First-principles data

LDA gives a neutral indium monovacancy in rhombohedral YCdInO4 (yttrium cadmium indium oxide) [R3m, no. 160] (28-atom cell) a mean outward shift of the defect site's first shell of neighbours of 0.344 Å and a largest shift of a host atom of 0.408 Å. PBEsol gives a neutral selenium monovacancy in rhombohedral SrMgSe2 (strontium magnesium selenide) [R-3m, no. 166] (under -1.5% of biaxial strain in the (0001) plane ({111} on the underlying cubic axes), 28-atom cell) a mean outward shift of the defect site's first shell of neighbours of -0.059 Å and a largest shift of a host atom of 0.069 Å. PBEsol gives a neutral zirconium monovacancy (site 2 of 2) in tetragonal HfZr3O8 (hafnium zirconium oxide) [I-42m, no. 121] (24-atom cell) a mean outward shift of the defect site's first shell of neighbours of 0.220 Å and a largest shift of a host atom of 0.293 Å. LDA gives a neutral Zn-on-Pd antisite (site 1 of 2) in Pd6ZnHg [P-6m2] (24-atom cell) a mean outward shift of the defect site's first shell of neighbours of -0.021 Å and a largest shift of a host atom of 0.136 Å. PBEsol gives a neutral bismuth monovacancy in monoclinic Ge2BiSbTe5 [Cm, no. 8] (36-atom cell) a mean outward shift of the defect site's first shell of neighbours of -0.022 Å and a largest shift of a host atom of 0.505 Å. PBE gives neutral germanium on the silicon site (site 1 of 2) in orthorhombic GeSi3O8 [Cmmm, no. 65] (24-atom cell) a mean outward shift of the defect site's first shell of neighbours of 0.068 Å and a largest shift of a host atom of 0.085 Å. r2SCAN gives a neutral Al-on-Mo antisite in MoAl5 [P6322] (48-atom cell) a mean outward shift of the defect site's first shell of neighbours of 0.047 Å and a largest shift of a host atom of 0.078 Å. PBE predicts that a neutral copper monovacancy (site 2 of 2) in monoclinic ScCu2AlO4 (scandium copper aluminum oxide) [P2/m, no. 10] (32-atom cell) has a mean outward shift of the defect site's first shell of neighbours of 0.061 Å and a largest shift of a host atom of 0.153 Å. PBE predicts that a neutral lanthanum monovacancy in cubic Li2LaAl intermetallic [Fm-3m, no. 225] (32-atom cell) has a mean outward shift of the defect site's first shell of neighbours of -0.542 Å and a largest shift of a host atom of 0.542 Å. PBE predicts that a neutral magnesium monovacancy in trigonal MgCdZnO3 (magnesium cadmium zinc oxide) [P-3m1, no. 164] (48-atom cell) has a mean outward shift of the defect site's first shell of neighbours of 0.147 Å and a largest shift of a host atom of 0.172 Å. PBEsol gives a neutral copper monovacancy in L12 AuCu3 (32-atom cell) a mean outward shift of the defect site's first shell of neighbours of -0.021 Å and a largest shift of a host atom of 0.062 Å. LDA predicts that a neutral platinum monovacancy in cubic BaPtP (barium platinum phosphide) [P2_13, no. 198] (24-atom cell) has a mean outward shift of the defect site's first shell of neighbours of 0.121 Å and a largest shift of a host atom of 0.127 Å.